DFT results

α-BaZn2As2 in Pnma, on the r2SCAN structure / G0W0@r²SCAN / calculated minimum direct band gap 0.95 eV